First-principles data

| crystal | space group | case | theory | result |
|---|---|---|---|---|
| Li3OI | Cmcm | - | r2SCAN+D4 | density ρ 3.34 g/cm3; signed distance to the hull of all other phases (positive above) 105 meV atom⁻¹ |
| ZnHTe | P3m1 | H_i | the study of a defect in HSE06 (on r2SCAN's structures) | HSE06 donor charge transition level below the conduction band minimum 0.69 eV; HSE06 defect acceptor level above the VBM 1.41 eV; HSE06 depth of the defect's deepest level from the nearer band edge 0.69 eV |
| ZnRh3Te6 | P-31m | - | DFT (r2SCAN) | atomic volume 23.6 Å^3/atom |
| trigonal BaSi2 | P-3m1 | (10-11) surface | DFT-PBE | surface energy σ 0.46 J/m^2 |